- W₃Y₂Ba₆O₁₈ (space group #166), conduction electrons: HSE06+SOC S (300 K, doping 1e+18 cm⁻³) -711 uV/K, S (300 K, doping 1e+19 cm⁻³) -513 uV/K, S (300 K, doping 1e+20 cm⁻³) -314 uV/K, S (300 K, doping 1e+21 cm⁻³) -114 uV/K
- BiTl₃Cl₆ (space group #84), p-type conduction: r²SCAN+SOC S (300 K, doping 1e+18 cm⁻³) 549 uV/K, S (300 K, doping 1e+19 cm⁻³) 353 uV/K, S (300 K, doping 1e+20 cm⁻³) 173 uV/K, S (300 K, doping 1e+21 cm⁻³) 60 uV/K
- Ca₆Te₅Se (space group #12), conduction electrons: HSE06+SOC S (300 K, doping 1e+18 cm⁻³) -480 uV/K, S (300 K, doping 1e+19 cm⁻³) -285 uV/K, S (300 K, doping 1e+20 cm⁻³) -114 uV/K, S (300 K, doping 1e+21 cm⁻³) -25 uV/K
- Ge₂AsS₂ (space group #12), conduction electrons: HSE06+SOC S (300 K, doping 1e+18 cm⁻³) 5 uV/K, S (300 K, doping 1e+19 cm⁻³) 5 uV/K, S (300 K, doping 1e+20 cm⁻³) 5 uV/K, S (300 K, doping 1e+21 cm⁻³) 8 uV/K
- SnBeP₂ (space group #122), p-type conduction: r²SCAN+SOC S (300 K, doping 1e+18 cm⁻³) 462 uV/K, S (300 K, doping 1e+19 cm⁻³) 275 uV/K, S (300 K, doping 1e+20 cm⁻³) 126 uV/K, S (300 K, doping 1e+21 cm⁻³) 41 uV/K
- BaSc₂Se₄O₁₂ (space group #2), p-type conduction: r²SCAN+SOC S (300 K, doping 1e+18 cm⁻³) 617 uV/K, S (300 K, doping 1e+19 cm⁻³) 420 uV/K, S (300 K, doping 1e+20 cm⁻³) 234 uV/K, S (300 K, doping 1e+21 cm⁻³) 95 uV/K
- Na₃GaH₂P₂O₉ (space group #12), p-type conduction: r²SCAN+SOC (remark: The holes are so heavy that they may hop rather than move in bands, which the calculation assumes) S (300 K, doping 1e+18 cm⁻³) 738 uV/K, S (300 K, doping 1e+19 cm⁻³) 540 uV/K, S (300 K, doping 1e+20 cm⁻³) 340 uV/K, S (300 K, doping 1e+21 cm⁻³) 128 uV/K
- In₅As₃S₃ (space group #25), p-type conduction: HSE06+SOC S (300 K, doping 1e+18 cm⁻³) 434 uV/K, S (300 K, doping 1e+19 cm⁻³) 236 uV/K, S (300 K, doping 1e+20 cm⁻³) 65 uV/K
- ZnSrF₄ (space group #88), conduction electrons: r²SCAN+SOC S (300 K, doping 1e+18 cm⁻³) -419 uV/K, S (300 K, doping 1e+19 cm⁻³) -227 uV/K, S (300 K, doping 1e+20 cm⁻³) -76 uV/K
- GaCuTeS (space group #9), conduction electrons: HSE06+SOC S (300 K, doping 1e+18 cm⁻³) -254 uV/K, S (300 K, doping 1e+19 cm⁻³) -95 uV/K, S (300 K, doping 1e+20 cm⁻³) -49 uV/K
- Ge₄TeSe₃ (space group #160), p-type conduction: HSE06+SOC S (300 K, doping 1e+18 cm⁻³) 386 uV/K, S (300 K, doping 1e+19 cm⁻³) 220 uV/K, S (300 K, doping 1e+20 cm⁻³) 85 uV/K, S (300 K, doping 1e+21 cm⁻³) 36 uV/K
- SrHfF6 (space group P21/c), electrons: r²SCAN+SOC S (300 K, doping 1e+18 cm⁻³) -540 uV/K, S (300 K, doping 1e+19 cm⁻³) -345 uV/K, S (300 K, doping 1e+20 cm⁻³) -174 uV/K, S (300 K, doping 1e+21 cm⁻³) -71 uV/K
- Bi₂MgSr₂ (space group #36), p-type conduction: r²SCAN+SOC (remark: The undoped crystal's own electrons and holes change the coefficient by 10 μV/K or more up to 10¹⁸ per cm³ at 600 K and up to 10¹⁹ at 900 K, and the second set's often at heavier doping and lower temperature too. Those values hang on the gap, and on giving electrons and holes the same relaxation time. r2SCAN usually makes a gap too narrow. HSE06 gives these bands a gap of 0.47 eV) S (300 K, doping 1e+18 cm⁻³) 405 uV/K, S (300 K, doping 1e+19 cm⁻³) 220 uV/K, S (300 K, doping 1e+20 cm⁻³) 81 uV/K, S (300 K, doping 1e+21 cm⁻³) 19 uV/K
- Li₃BS₃ (space group #62), conduction electrons: HSE06+SOC S (300 K, doping 1e+18 cm⁻³) -612 uV/K, S (300 K, doping 1e+19 cm⁻³) -415 uV/K, S (300 K, doping 1e+20 cm⁻³) -225 uV/K, S (300 K, doping 1e+21 cm⁻³) -79 uV/K
- cubic AlLiK₂F₆ (space group #225), conduction electrons: r²SCAN+SOC S (300 K, doping 1e+18 cm⁻³) -420 uV/K, S (300 K, doping 1e+19 cm⁻³) -228 uV/K, S (300 K, doping 1e+20 cm⁻³) -76 uV/K
- defect chalcopyrite CdIn2Te4 (space group I-4), holes: HSE06+SOC S (300 K, doping 1e+18 cm⁻³) 390 uV/K, S (300 K, doping 1e+19 cm⁻³) 220 uV/K, S (300 K, doping 1e+20 cm⁻³) 112 uV/K, S (300 K, doping 1e+21 cm⁻³) 34 uV/K
- Mg2ZrSnO6 (space group R3), holes: r²SCAN+SOC (remark: The holes are so heavy that they may hop rather than move in bands, which the calculation assumes) S (300 K, doping 1e+18 cm⁻³) 825 uV/K, S (300 K, doping 1e+19 cm⁻³) 626 uV/K, S (300 K, doping 1e+20 cm⁻³) 428 uV/K, S (300 K, doping 1e+21 cm⁻³) 234 uV/K
- Ag₂S (space group #19), p-type conduction: r²SCAN+SOC (remark: The undoped crystal's own electrons and holes change the coefficient by 10 μV/K or more up to 10²⁰ per cm³ at 300 K, up to 10²⁰ at 600 K and up to 10²⁰ at 900 K, and the second set's often at heavier doping and lower temperature too. Those values, of which some even have their sign reversed, hang on the overlap, and on giving electrons and holes the same relaxation time. r2SCAN can close a real gap. HSE06 gives these bands a gap of 0.11 eV) S (300 K, doping 1e+18 cm⁻³) -54 uV/K, S (300 K, doping 1e+19 cm⁻³) -23 uV/K, S (300 K, doping 1e+20 cm⁻³) 109 uV/K, S (300 K, doping 1e+21 cm⁻³) 51 uV/K
- PtS₂O₈ (space group #12), conduction electrons: r²SCAN+SOC S (300 K, doping 1e+18 cm⁻³) -645 uV/K, S (300 K, doping 1e+19 cm⁻³) -447 uV/K, S (300 K, doping 1e+20 cm⁻³) -255 uV/K, S (300 K, doping 1e+21 cm⁻³) -100 uV/K
- AlBiTeO₆ (space group #149), p-type conduction: HSE06+SOC S (300 K, doping 1e+18 cm⁻³) 488 uV/K, S (300 K, doping 1e+19 cm⁻³) 293 uV/K, S (300 K, doping 1e+20 cm⁻³) 122 uV/K, S (300 K, doping 1e+21 cm⁻³) 50 uV/K
- Cs₂GeF₆ (space group #225), p-type conduction: HSE06+SOC (remark: The holes are so heavy that they may hop rather than move in bands, which the calculation assumes) S (300 K, doping 1e+18 cm⁻³) 866 uV/K, S (300 K, doping 1e+19 cm⁻³) 668 uV/K, S (300 K, doping 1e+20 cm⁻³) 470 uV/K, S (300 K, doping 1e+21 cm⁻³) 270 uV/K
- Ga₂SrO₄ (space group #14), conduction electrons: HSE06+SOC S (300 K, doping 1e+18 cm⁻³) -366 uV/K, S (300 K, doping 1e+19 cm⁻³) -179 uV/K, S (300 K, doping 1e+20 cm⁻³) -52 uV/K
- BiLaO₂Te (space group #107), conduction electrons: r²SCAN+SOC (remark: The undoped crystal's own electrons and holes change the coefficient by 10 μV/K or more up to 10¹⁹ per cm³ at 900 K, and the second set's often at heavier doping and lower temperature too. Those values hang on the gap, and on giving electrons and holes the same relaxation time. r2SCAN usually makes a gap too narrow. HSE06 gives these bands a gap of 1.01 eV) S (300 K, doping 1e+18 cm⁻³) -338 uV/K, S (300 K, doping 1e+19 cm⁻³) -159 uV/K, S (300 K, doping 1e+20 cm⁻³) -95 uV/K, S (300 K, doping 1e+21 cm⁻³) -36 uV/K
- Nb₂Ca₂O₇ (space group #36), p-type conduction: r²SCAN+SOC S (300 K, doping 1e+18 cm⁻³) 681 uV/K, S (300 K, doping 1e+19 cm⁻³) 483 uV/K, S (300 K, doping 1e+20 cm⁻³) 286 uV/K, S (300 K, doping 1e+21 cm⁻³) 94 uV/K